First-principles data

DFT-r2SCAN run on SnK4O4 (space group P-1, No. 2), self-trapped hole (STH) finished: self-trapping energy = 0.78 eV, level position above the VBM = 1.96 eV, energy cost of the lattice distortion = 1.18 eV
DFT-HSE06 run on Ba5Nb2O11 (space group C2/c, No. 15), (110) facet, terminated by half a plane of Ba4O2, with O beneath, from the bulk band edges finished: conduction band minimum below the vacuum level = 0.3 eV